Sn2Zn4SeTe5 [P3m1, trigonal] by GGA-PBEsol → density of states within about 0.4 eV of the Fermi energy 0.250 states/eV per atom
Y6As2SbBi3 [C2/m, monoclinic], [100] axis strained uniaxially by -1.5% by GGA-PBEsol → density of states within about 0.4 eV of the Fermi energy 0.183 states/eV per atom, strain energy per atom 2.817 meV atom⁻¹, uniaxial stress (+ tensile, − compressive) -2.088 GPa
Re2Ti2S3Te5 [P3m1, trigonal] by rVV10 → density of states within about 0.4 eV of the Fermi energy 0.736 states/eV per atom, spin polarization near the Fermi level 6.64 %
AgCu2Co3Sb6 [R-3, rhombohedral], constrained to the Co3AgPd2Sb6 lattice by r²SCAN+rVV10 → density of states within about 0.4 eV of the Fermi energy 0.577 states/eV per atom